According to LAK, a nanosheet of TiHf4Se10 (biaxially strained in plane by +2%) has an EA of 5.31 eV.
According to DFT (LDA), In2CuGeO6 (P-6m2, #187) has an average volume per atom of 11.4 Å³ per atom.
According to RPBE, a nanosheet of PtSe2 (platinum diselenide) (biaxially strained in plane by -2%) has a strain energy per atom of 9.700 meV atom⁻¹ and an avg. in-plane σ2D (tension > 0) of -1.897 N/m.
At the DFT (LDA) level, Nb2Ta2C3Si (R3m, #160) shows an E_form of -0.57 eV/atom.